DFT results

Crystal & Space group & Case & Functional & Remark & Result \\
\hline
aqueous-phase ligand substitution step [Hf(OH)$_{6}$]²⁻ + H$_{3}$PO$_{4}$ ⇄ [Hf(HPO$_{4}$)(OH)$_{4}$(H$_{2}$O)]²⁻ + H$_{2}$O & - & ligand, in any protonation state: phosphate & PBE0-D3(BJ)/SMD//B3LYP-D4 with 12 explicit outer waters & not checked against measurements, and ωB97M-V/SMD's mean absolute error on binding constants is 1.8 log units; a structure keeps a stray imaginary mode & decimal logarithm of the equilibrium constant K at 25 °C 12.8 \\
peroxy linkage formed by self-trapped holes (charge state +2) in an amorphous oxide of In and Ga in the atomic ratio 2:1 & - & on atoms near (within a few Å of) an O site of the highest valence state, which started with In bonds of 2.14, 2.19, 2.20 and 2.27 Å & DD-PBE0 & a learned potential made the glass; not checked against measurements, and a related check on crystals missed; one site in one model & trap depth E$_{c}$ − E$_{t}$ (2+/0) 1.48 eV; trap level E$_{t}$ − E$_{v}$ (2+/0) 1.68 eV \\
aqueous wet-etch step in which HF breaks the Si-Br bond of Si(SiH$_{3}$)$_{3}$-Br (a cluster model for silicon previously etched with a halogen) & - & no further explicit waters, etchant at 1 mol/L, direct path with no adduct & PBE0-D3(BJ)/SMD//B3LYP-D4 & this method missed its lab check & free energy of the pre-reaction complex with respect to the isolated reactants at 25 °C 21.5 kJ/mol; free-energy barrier from the separated reactants for Si–F bond formation and Si–Br bond cleavage with hydrogen transfer at 25 °C 153.2 kJ/mol; Gibbs free energy of the product complex relative to the separated reactants at 25 °C 23.7 kJ/mol \\
diamond cubic Si & Fd$\bar{3}$m, #227 & interstitial Os atom (Os$_{i}$), charge -1, spin 1/2, about D2d symmetry, nucleus: Si with 4 Si at 2.30 to 2.35 Å, 4.77 Å from the atom with the most spin, mean of 4 alike & HSE06 & the isotropic part lacks core polarization & ²⁹Si a$_{iso}$ 5.51 MHz; anisotropic ²⁹Si hyperfine constant b (A∥ = a + 2b) 0.28 MHz \\
CaCu5-type LaCu$_{5}$ & P6/mmm, #191 & - & PBEsol + Boltzmann transport & the same calculation in r2SCAN missed its lab check; the phonons aren't converged & phonon-limited electrical resistivity along a at 295 K 30.2 μΩ·cm; phonon-limited electrical resistivity along c at 295 K 14.3 μΩ·cm; direction-averaged phonon-limited resistivity at 295 K 22.0 μΩ·cm \\
amorphous SiO2 with 4.1 OH per nm² & - & reaction C4H10O3P* + H2 → BuPO3H2 + H* at a full inhibitor layer of butylphosphonic acid (bound by BuPO3H2 + OH* → PC4H10O3* + H2O; 3.4 per nm²), 1.45 nm² cell & rev-vdW-DF2//r2SCAN+rVV10 & r2SCAN+rVV10 missed its lab check on layers' densities and losses; one patch of a glass that a learned potential made; the slab has a lower form & activation barrier from the adsorbed state 1.50 eV; ΔE‡ relative to the separated reactants 1.39 eV; reaction energy from the separated reactants to the adsorbed products 0.50 eV; ΔE, separated reactants → separated products 1.70 eV; E$_{des}$ of the gaseous product 1.20 eV \\
SiC adsorbed on Ru(0001) & - & - & r2SCAN+rVV10//rev-vdW-DF2 & the same calculation in rev-vdW-DF2 missed its lab check & formation energy E$_{f}$ with respect to gaseous CH$_{4}$, SiH$_{4}$ and H$_{2}$ 0.28 eV \\
wurtzite ZnO with 8.33% Ca on the cation sublattice & - & (0001) thin film under -2% biaxial strain, one quasirandom Zn$_{44}$Ca$_{4}$O$_{48}$ supercell & r2SCAN+rVV10 & not checked against measurements & square of the thickness-mode electromechanical coupling factor k$_{t}$ 6.9 % \\